Simulation summary

LiAlC (Pnma, orthorhombic) was studied in r2SCAN+rVV10, where its density ρ equals 2.55 g/cm3, its formation energy with respect to competing phases equals -64 meV/atom and its cohesive energy equals 4.59 eV/atom.